First-principles data

compound & symmetry & case & functional & Voronoi spin population of the atom [electrons] & PAW-sphere s spin population of the atom [electrons] & local p-channel spin population (PAW-sphere projection) [electrons] & d-orbital spin population in the atom's PAW sphere [electrons] \\
\hline
diamond cubic Si & Fd$\bar{3}$m & Se$_\text{Si}$–V$_\text{Si}$ center, charge +1, spin 1/2, about Cs symmetry, nucleus: Si with 4 Si at 2.36 Å, 3.81 Å from the atom with the most spin & HSE06 & 0.036 & 0.003 & 0.014 & 0.001 \\
4H-SiC & - & Zn$_\text{Si}$, 4H polytype, charge -1, spin 1/2, on the hexagonal site of Si, about Cs symmetry, nucleus: Si with 4 C at 1.85 to 1.89 Å, 1.85 Å from the atom with the most spin & HSE06 & 0.003 & -0.003 & -0.007 & 0.008 \\